Calculated properties

According to B2GP-PLYP-D3(BJ)//ωB97X-D3(BJ), the gas-phase ion-pair formation e⁻ + Mg(OH)(dmap) → Mg(dmap)⁺ + OH⁻ + e⁻ (dmap: 1-dimethylamino-2-propoxo) (remark: not checked against measurements) has a thermodynamic energy threshold E_thr at 0 K of 9.01 eV.

At the ωB97M-V//ωB97X-D3(BJ) level, the gas-phase dissociative electron attachment e⁻ + LaH(NMe2)2 → La(NMe2)2 + H⁻ (remark: not checked against measurements) shows a thermodynamic energy threshold E_thr at 0 K of 2.25 eV.

According to r2SCAN-D4//ωB97X-D3(BJ), the gas-phase ion-pair formation e⁻ + P(SMe)3 → P(SMe)2⁺ + SMe⁻ + e⁻ (remark: not checked against measurements) has a thermodynamic energy threshold E_thr at 0 K of 7.49 eV.

According to B2GP-PLYP-D3(BJ)//ωB97X-D3(BJ), the gas-phase ion-pair formation e⁻ + ScH(OiPr)2 → Sc(OiPr)2⁺ + H⁻ + e⁻ (remark: not checked against measurements) has a thermodynamic energy threshold E_thr at 0 K of 8.02 eV.

According to CCSD(T)//ωB97X-D3(BJ), the gas-phase dissociative electron attachment e⁻ + TaCl4(OMe) → TaCl3(OMe) + Cl⁻ (remark: not checked against measurements) has a thermodynamic energy threshold E_thr at 0 K of 0.39 eV.

At the B2GP-PLYP-D3(BJ)//ωB97X-D3(BJ) level, dissociative ionization of gaseous MgCl(NiPr2) by electron impact to give MgCl, rearranged NiPr2⁺ and 2 outgoing electrons (remark: not checked against measurements) shows a thermodynamic energy threshold E_thr at 0 K of 7.66 eV.

According to PBE0-D3(BJ)//ωB97X-D3(BJ), the gas-phase dissociative electron attachment e⁻ + BH(iPr)2 → B(iPr)2⁻ + H (remark: not checked against measurements) has a thermodynamic energy threshold E_thr at 0 K of 4.14 eV.

According to PBE0-D3(BJ)//ωB97X-D3(BJ), the gas-phase ion-pair formation e⁻ + AsCl2(hmds) → AsCl(hmds)⁺ + Cl⁻ + e⁻ (hmds: bis(trimethylsilyl)amido) (remark: not checked against measurements) has a thermodynamic energy threshold E_thr at 0 K of 6.42 eV.

At the CCSD(T)//ωB97X-D3(BJ) level, the gas-phase ion-pair formation e⁻ + Hf(NH2)3(NMe2) → Hf(NH2)2(NMe2)⁺ + NH2⁻ + e⁻ (remark: not checked against measurements) shows a thermodynamic energy threshold E_thr at 0 K of 9.45 eV.

According to ωB97M-V//ωB97X-D3(BJ), the gas-phase dissociative ionization e⁻ + Ru(NH2)(hfac)(CO)2 → Ru(NH2)(CO)2 + hfac⁺ (rearranged) + 2 e⁻ (hfac: hexafluoroacetylacetonato) (remark: not checked against measurements) has a thermodynamic energy threshold E_thr at 0 K of 13.58 eV.

At the ωB97M-V//ωB97X-D3(BJ) level, the gas-phase dissociative electron attachment e⁻ + SbCl2(OiPr) → SbCl2 + OiPr⁻ (remark: not checked against measurements) shows a thermodynamic energy threshold E_thr at 0 K of 1.44 eV.

At the B2GP-PLYP-D3(BJ)//ωB97X-D3(BJ) level, the gas-phase dissociative electron attachment e⁻ + MoO2H(iPr-amd) → MoO2H⁻ + iPr-amd (iPr-amd: N,N'-diisopropylacetamidinato) (remark: not checked against measurements) shows a thermodynamic energy threshold E_thr at 0 K of 2.93 eV.